Computed values

Task: estimate the r2SCAN+rVV10 result for KCuThSe2S [Cmcm].
Answer: field gradient Vzz (Se) 12.3 ×10²¹ V/m², field gradient's asymmetry (Se) 0.18, field gradient Vzz (S) 6.11 ×10²¹ V/m², field gradient's asymmetry (S) 0.50, quadrupole coupling size (S) 10.3 MHz and highest NQR line (S) 5.33 MHz

Q: What does r²SCAN give for ZrCo2Ni4 [I4/mmm]?
A: The bulk modulus is 195 GPa.

Task: estimate the r2SCAN+rVV10 result for FrGdSe4 [P4/nbm].
Answer: net moment 0.0 μB per atom

Task: estimate the r²SCAN result for PtAu2Zn2 [Cmmm].
Answer: permittivity at 633 nm (ε1) -9.9 and permittivity at 633 nm (ε2) 13